Crystal & Space group & System & Theory & Remark & Result \\
\hline
ordered ZnS$_{0.5}$Te$_{0.5}$ & #156 & (11$\bar{2}$0)-oriented surface, 6.1 Å slab & PBE & - & electron affinity 3.4 eV \\
3R-MoSSe & R3m & sheet, 3 layers & r²SCAN+D3(BJ) & doubtful & IP 3.9 eV \\
MgZn$_{2}$S$_{2}$Se & #156 & - & PBEsol & - & computed band gap E$_{g}$ 1.5 eV \\
ordered Ta$_{0.5}$Nb$_{0.5}$P & #5 & - & PBE & - & mean atomic volume 16 Å³/atom \\
In$_{6}$AlPAs$_{6}$ & #1 & neutral native phosphorus interstitial, 28-atom supercell & r²SCAN & - & net μ$_{spin}$ per cell 1 Bohr magnetons; highest spin magnetic moment among all atomic sites 0.300 Bohr magnetons \\
TiGeSi & #43 & - & PET-OMat-S (machine-learned potential) & - & mean atomic volume 15 Å³/atom \\
ordered NaAuTe$_{0.5}$Se$_{0.5}$ & #38 & (010)-oriented surface, 9.3 Å slab & PBE & - & E$_{surf}$ 0.0 J/m² \\
ordered Hf$_{0.5}$Ti$_{0.5}$NbSi$_{2}$ & #160 & neutral missing silicon atom (next to 3 Hf and 3 Ti), 32-atom supercell & r²SCAN & - & average nearest-neighbor outward relaxation at the defect site 0.035 Å; displacement d$_{max}$ of the most displaced host atom 0.070 Å \\
TiMoN2 & P63/mmc & neutral Ti vacancy, 32-atom cell & PBEsol & - & average DOS within approximately ±0.4 eV of the Fermi level 0.474 states/eV per atom \\
NiPdMn$_{2}$ & #139 & - & PBEsol & not the ground state & computed band gap E$_{g}$ 0.0 eV \\
ordered Cd$_{0.5}$Mg$_{0.5}$S$_{0.5}$Se$_{0.5}$ & #160 & neutral sulfur on the selenium site, 28-atom supercell & PBEsol & - & average nearest-neighbor outward relaxation at the defect site -0.089 Å; displacement d$_{max}$ of the most displaced host atom 0.111 Å \\
W$_{2}$MoSi$_{6}$ & #69 & (001)-oriented surface, 20.4 Å slab & rVV10 & - & average DOS within approximately ±0.2 eV of the Fermi level 0.325 states/eV per atom \\
ordered Mg$_{0.25}$Cd$_{0.75}$S & #160 & copper substituting for magnesium, 1/4 substitution & PBE & doubtful: it includes the strain energy of another functional's geometry & energy of substitution 3.5 eV \\
La2CuO4 & Cmce & neutral La vacancy, 28-atom cell & r²SCAN & - & average DOS within approximately ±0.4 eV of the Fermi level 0.288 states/eV per atom \\
cadmium silicon arsenide & #160 & (11$\bar{2}$0)-oriented surface, 6.2 Å slab & PBE & - & average DOS within approximately ±0.2 eV of the Fermi level 0.617 states/eV per atom \\
orthorhombic barium bromide & - & iodine substituting for bromine (3-fold site), 1/16 substitution & SevenNet-0+D3(BJ) (machine-learned potential) & - & energy of substitution 0.5 eV \\